Calculated properties

Compound  Symmetry  Case  Functional  Remark  Density of states within about 0.2 eV of the Fermi level [states/eV per atom]
TiSb2  I4/mcm, No. 140  +1.5% isotropic strain within the (001) plane  DFT-PBEsol  doubtful  0.292